DFT results

When a sheet of In8Te2Se3S3 (space group Cm) (1 layer) is calculated with r²SCAN+D3(BJ), the mean distance to the nearest neighbour is 2.628 Å, the height between the outermost atoms is 5.699 Å, the lattice constant a is 4.043 Å and the lattice constant b is 13.94 Å.
We ran GGA-PBEsol on a (11-20) film of VTiC₂ (approximately 7 Å thick, indexed in the ordered unit cell, with W on the outermost V sites) and found that its density of states within about 0.2 eV of the Fermi level is 0.613 states/eV per atom.
When a (101) film of Ru₂BaAs₂ (thickness t ≈ 8 Å (ordered-cell indices)) is calculated with DFT-LDA, the work function is 4.4 eV.
We ran MS0 on the (11-20) surface of Mg4Ir2GeSi (space group P-6m2) (10.5 Å film) (remark: doubtful: it includes the strain energy of another functional's geometry) and found that its surface energy is 1.5 J/m².
We ran SevenNet-0 (machine-learned potential) on Ga₂V₃TaC₂(112̄0) (space group No. 156) (7.4 Å thick) and found that its surface energy is 2.3 J/m².
When the (001) surface of SrSnF6 (space group Fm-3m) (13.1 Å film) is calculated with PBEsol+D3(BJ), the surface energy is 0.4 J/m².
When AlInTe₃(001) (space group No. 14) (11.1 Å thick) is calculated with GGA-PBEsol, the electron affinity is 4.3 eV.
When InRbCsBr₅ (space group No. 47) is calculated with SCAN (remark: doubtful: it includes the strain energy of another functional's geometry), the energy of mixing from Cs2InBr5 and Rb2InBr5 in the P4/mmm structure is 0.145 meV/atom.